First-principles data

formula  case  theory  remark  result
(2×1) Si(100) with H on every dimer atom, one each  etch step (*Si)2(*SiH)SiH + HF(g) → (*Si)2SiHF + *SiH2 (HF breaking the Si-Si dimer bond), periodic surface cell, 1.18 nm² in area  HSE06-D3(BJ)//r2SCAN+rVV10  r2SCAN+rVV10 missed its lab check on barriers  forward activation barrier starting from the adsorbed reactant 1.61 eV; energy of the TS referenced to the separated reactants 1.43 eV; transition-state energy relative to the final state, ETS − EFS 2.51 eV; effective activation energy Ea,eff (largest uphill climb from any state to a later one) 1.61 eV
amorphous TiO2 surface with an OH density of 4.1 nm⁻²  reaction Hf(MeCp)2Me(OMe) → Hf(MeCp)2(OMe)* + Me* (Hf(MeCp)2Me(OMe) = methoxo(methyl)bis(methylcyclopentadienyl)hafnium), 1.46 nm² of surface per supercell  HSE06-D3(BJ)//r2SCAN+rVV10  r2SCAN+rVV10 missed its lab check on barriers; a lower path may exist; one patch of a glass that a learned potential made; the saddle covers only part of the step  ETS − EIS, with the adsorbed state as initial state (IS) 0.98 eV; transition-state energy referenced to the reactants at infinite separation -0.81 eV
β-Si3N4(0001) with 6.0 OH and 6.0 NH per nm²  reaction O-H* + Mo(NtBu)2(NMe2)2 → O-Mo(NtBu)2(NMe2)* + HNMe2 (Mo(NtBu)2(NMe2)2 = bis(tert-butylimido)bis(dimethylamido)molybdenum), 1.50 nm² cell  ωB97M-V//r2SCAN+rVV10  r2SCAN+rVV10 missed its lab check on barriers; a lower path may exist; the saddle may be that of another motion; the slab has a lower form  ETS − EIS, with the adsorbed state as initial state (IS) 0.07 eV; transition-state energy referenced to the reactants at infinite separation -1.04 eV
α-cristobalite SiO2(101) with single silanols (one OH per surface Si) at 4.9 per nm²  reaction O-Si(nPr)(OMe)2* + H → O-Si(OMe)2* + C3H8 (ligand's removal by a hydrogen atom; following O-H* + Si(nPr)(OMe)3 → O-Si(nPr)(OMe)2* + MeOH; the grafted Si is bonded to one O of the surface), slab model with a 1.63 nm² lateral cell  rev-vdW-DF2//r2SCAN+rVV10  not checked against measurements  surface reaction barrier from the adsorbed reactant, E_act 1.03 eV; apparent barrier referenced to separated reactants 1.00 eV; reverse activation barrier measured from the adsorbed final state 1.81 eV; overall barrier height, largest energy difference between any state and a later, higher one, counting desorption 1.03 eV
model native oxide of W: a-WO3, 4.1 OH nm⁻²  reaction O-H* + Ru(EtCp)(NC4H4) → O-Ru(EtCp)* + pyrrole (Ru(EtCp)(NC4H4) = (ethylcyclopentadienyl)(pyrrolyl)ruthenium), 1.46 nm² of surface per supercell  HSE06-D3(BJ)//r2SCAN+rVV10  r2SCAN+rVV10 missed its lab check on barriers; one patch of a glass that a learned potential made  ETS − EIS, with the adsorbed state as initial state (IS) 0.51 eV; transition-state energy referenced to the reactants at infinite separation -1.09 eV
clean (100) surface of TiN  reaction [C5H7O2]* + Ru(dmbd)(CO)3 → [C5H7O2]Ru(dmbd)(CO)2* + CO (Ru(dmbd)(CO)3 = tricarbonyl(2,3-dimethylbutadiene)ruthenium) at a full inhibitor layer of acetylacetone (enol) (bound by Hacac → C5H7O2* + ½ H2; 3.4 per nm²), 1.78 nm² of surface per supercell  rev-vdW-DF2//r2SCAN+rVV10  not checked against measurements; from a constrained structure, not a true saddle; its electronic state is in doubt  ETS − EIS, with the adsorbed state as initial state (IS) 5.61 eV
amorphous Al2O3 surface with an OH density of 7.2 nm⁻²  reaction Mo(C6H6)2 → Mo(C6H6)* + C6H6 at a full inhibitor layer of bis(dimethylamino)dimethylsilane (bound by SiMe2(NMe2)2 + H* → SiC4H12N* + C2H7N; 1.8 per nm²), less one molecule per cell,, 1.11 nm² of surface per supercell  rev-vdW-DF2//r2SCAN+rVV10  not checked against measurements; from a constrained structure, not a true saddle; one patch of a glass that a learned potential made; the slab has a lower form; the true top may be higher  ETS − EIS, with the adsorbed state as initial state (IS) 0.99 eV
Si(001) surface with a 2×1 surface unit cell and H termination  reaction Si3H8(g) + H* → SiH3* + Si2H6(g) (exchange with a surface group; the molecule's Si atom gives one of its own H atoms to the leaving group, and takes the surface's) at a surface Ge atom next to Si, slab model with a 2.36 nm² lateral cell  ωB97M-V//r2SCAN+rVV10  not checked against measurements  surface reaction barrier from the adsorbed reactant, E_act 1.84 eV; apparent barrier referenced to separated reactants 1.27 eV; reverse activation barrier measured from the adsorbed final state 2.14 eV; overall barrier height, largest energy difference between any state and a later, higher one, counting desorption 1.84 eV